Computed values

one Fe atom adsorbed on freestanding graphene with an SW defect
functional: HSE06+rVV10 on r²SCAN+rVV10 geometries
remark: not checked against measurements; assumes that the spin changes freely
cross-layer diffusion barrier starting at the landing site: 4.10 eV

single Pd atom on freestanding 1H-TaS₂ monolayer with one S vacancy in the top S layer
functional: r²SCAN+rVV10 on rev-vdW-DF2 geometries
remark: not checked against measurements; noisy, as this method makes the sheet falsely magnetic
top-to-bottom penetration barrier (E_b) from the as-landed adsorbed state: 2.60 eV
E_a for penetration of the sheet from below, from the landing site: 2.44 eV

Na adatom on free-standing 1H-MoS₂ monolayer with a Mo monovacancy
functional: r²SCAN+rVV10
remark: not checked against measurements; leaving the opening costs more
cross-layer diffusion barrier starting at the landing site: 1.03 eV

isolated Zr atom on a suspended pristine 1H-TaS₂ monolayer
functional: rev-vdW-DF2
remark: not checked against measurements
cross-layer diffusion barrier starting at the landing site: 3.92 eV